Simulation summary

Task: estimate the TASK result for O-vacancy defect near the interface of an amorphous ZrO2 film on amorphous Al2O3 (0.9 Å deep in a-Al2O3, measured from interface 1) (remark: one site in one model; includes a wider rearrangement of the stack; a lower structure may be missing; the same calculation in HSE06 missed its lab check).
Answer: Fermi level above the amorphous ZrO2 VBM at which charge states +2 and 0 have equal formation energy 3.56 eV

Q: What does DFT (r2SCAN) give for O-vacancy defect near the interface of an amorphous ZrO2 film on amorphous SiO2 (layer: amorphous SiO2, distance from interface 2: 4.1 Å, bonded atoms: 2 Si) (remark: one site in one model; a metastable level in HSE06; not converged with the cell's size; the same calculation in HSE06 missed its lab check)?
A: The Fermi level above the amorphous ZrO2 VBM at which charge states +2 and +1 have equal formation energy is 2.25 eV.